DFT results

tetragonal LaCoSn5 intermetallic (space group P4/mmm, tetragonal) was studied in r²SCAN, where its mean La Bader volume equals 22.2 Å^3, its mean Co Bader volume equals 15.0 Å^3 and its mean Sn Bader volume equals 26.4 Å^3. rhombohedral thallium indium tin iodide Tl3In3SnI8 (space group R-3m, rhombohedral) was studied in r²SCAN+rVV10, where its mean Tl Bader volume equals 33.7 Å^3, its mean In Bader volume equals 32.1 Å^3, its mean Sn Bader volume equals 25.9 Å^3 and its mean I Bader volume equals 50.2 Å^3. monoclinic K3Gd(PO4)2 (space group P21/m, monoclinic) was studied in r²SCAN, where its mean K Bader volume equals 18.0 Å^3, its mean Gd Bader volume equals 14.3 Å^3, its mean P Bader volume equals 2.8 Å^3 and its mean O Bader volume equals 15.4 Å^3. Within r²SCAN, monoclinic Ag5Au2Ga2 intermetallic (space group C2/m, monoclinic) is found to have a mean Ag Bader volume of 17.7 Å^3, a mean Au Bader volume of 21.6 Å^3 and a mean Ga Bader volume of 14.2 Å^3. triclinic AuZn6Ga intermetallic (space group P-1, triclinic) was studied in r²SCAN, where its mean Au Bader volume equals 22.1 Å^3, its mean Zn Bader volume equals 14.6 Å^3 and its mean Ga Bader volume equals 16.9 Å^3. Within r²SCAN+U, triclinic K2Pu3O8(TeO3)2 (space group P-1, triclinic) is found to have a mean K Bader volume of 20.0 Å^3, a mean Pu Bader volume of 14.1 Å^3, a mean Te Bader volume of 21.7 Å^3 and a mean O Bader volume of 16.2 Å^3. orthorhombic YFe2Ga intermetallic (space group Pmma, orthorhombic) was studied in r²SCAN, where its mean Y Bader volume equals 16.3 Å^3, its mean Fe Bader volume equals 14.4 Å^3 and its mean Ga Bader volume equals 23.4 Å^3. Within r²SCAN, Na3SeF (space group Pm-3m) is found to have a mean Na Bader volume of 9.1 Å^3, a mean Se Bader volume of 46.9 Å^3 and a mean F Bader volume of 15.8 Å^3. Within r²SCAN+rVV10, monoclinic La6PSe5 (space group C2/m, monoclinic) is found to have a mean La Bader volume of 23.3 Å^3, a mean P Bader volume of 32.0 Å^3 and a mean Se Bader volume of 32.9 Å^3. rhombohedral cesium scandium neptunium sulfide Cs3Sc3NpS8 (space group R-3m, rhombohedral) was studied in r²SCAN+rVV10, where its mean Cs Bader volume equals 34.8 Å^3, its mean Sc Bader volume equals 10.3 Å^3, its mean Np Bader volume equals 18.8 Å^3 and its mean S Bader volume equals 30.9 Å^3. Within r²SCAN, trigonal BiInTeO6 (space group P-31c, trigonal) is found to have a mean Bi Bader volume of 18.2 Å^3, a mean In Bader volume of 11.8 Å^3, a mean Te Bader volume of 8.6 Å^3 and a mean O Bader volume of 14.3 Å^3. Within r²SCAN+rVV10, Rb3ZrSe3 (space group C2/m) is found to have a mean Rb Bader volume of 31.0 Å^3, a mean Zr Bader volume of 18.6 Å^3 and a mean Se Bader volume of 47.7 Å^3.